Calculated properties

Ta7Os2Sn (R-3m) was studied in DFT-r2SCAN, where its magnetization M equals 0.00 μB per atom.
Within DFT-r2SCAN, SrAgTeF (P4/nmm) is found to have a volume of 22.8 Å^3/atom.